DFT results

Q: What does r²SCAN give for the (11-3) surface of Sr2NdRuO6 in Pc?
A: The surface energy per unit area is 1.08 J m-2.

Q: What does r²SCAN give for the NaAlPH(10-10) surface in P6<sub>3</sub>mc, no. 186?
A: The surface energy per unit area is 0.83 J m-2.